DFT results

| formula | system | theory | remark | result |
|---|---|---|---|---|
| tetragonal BaTiO₃(001) film (space group P4mm) between two short-circuited SrO-terminated SrRuO₃(001) electrodes | 17 cation planes thick, ending in TiO2, at -0.6% biaxial strain, cubic perovskite SrRuO3 strained to fit the film, abrupt single-domain model, at the interface that the polarization points toward | r²SCAN+rVV10 | not checked against measurements | areal density of contacts from the film's Ti to the electrode's Sr 25.7 per nm²; shortest length of contacts from the film's Ti to the electrode's Sr 3.39 Å; mean length of contacts from the film's Ti to the electrode's Sr 3.39 Å; areal density of contacts from the film's Ba to the electrode's Sr 6.4 per nm²; shortest length of contacts from the film's Ba to the electrode's Sr 3.99 Å; mean length of contacts from the film's Ba to the electrode's Sr 3.99 Å |
| a shorted capacitor of tetragonal (P4mm) PbTiO3 (001) between SrO-ended SrRuO3(001) electrodes | 17 cation planes thick, ending in TiO2, at -1% biaxial strain, cubic perovskite SrRuO3 strained to fit the film, abrupt single-domain model, at the interface that the polarization points away from | r²SCAN+rVV10 | not checked against measurements | areal density of contacts from the film's Ti to the electrode's Sr 27.1 per nm²; shortest length of contacts from the film's Ti to the electrode's Sr 3.36 Å; mean length of contacts from the film's Ti to the electrode's Sr 3.36 Å; areal density of contacts from the film's Pb to the electrode's Sr 6.8 per nm²; shortest length of contacts from the film's Pb to the electrode's Sr 4.05 Å; mean length of contacts from the film's Pb to the electrode's Sr 4.05 Å |